DFT results

Q: What does LAK give for CsRu2AsP (Cmcm) (remark: doubtful: it includes the strain energy of another functional's geometry)?
A: The CsRu2As2–CsRu2P2 mixing energy (I4/mmm endmembers as reference) is -6.898 meV atom⁻¹.